cubic Rb2AgLaCl6 (space group Fm-3m), -0.75% biaxial strain in the (110) plane
functional: PBEsol
ΔE vs. the undeformed cell: 0.348 meV atom⁻¹
⟨σ_∥⟩ (tension positive): -0.205 GPa

tetragonal Sc2ZrTiCo4 (space group P4/mmm), +3.6% biaxial strain in the (100) plane
functional: MACE-MPA-0 (machine-learned potential)
ΔE vs. the undeformed cell: 20.96 meV atom⁻¹
⟨σ_∥⟩ (tension positive): 5.876 GPa